DFT results

| crystal | symmetry | case | method | mean outward NN displacement Δr around the defect [Å] | maximum host-atom displacement Δr_max [Å] |
|---|---|---|---|---|---|
| SmY | P-6m2 | neutral Y vacancy (site 1 of 2), 32-atom cell | GGA-PBEsol | -0.034 | 0.075 |
| TiTaAl₄ | No. 74 | neutral antisite Ti on the Ta sublattice (Ti_Ta), 24 atoms/cell | GGA-PBEsol | -0.009 | 0.018 |
| LuNiP | F-43m | neutral P vacancy, 24-atom cell | GGA-PBEsol | 0.127 | 0.127 |
| W3MoSi8 | P2/m | neutral W vacancy (site 1 of 2), 24-atom cell | GGA-PBE | -0.058 | 0.082 |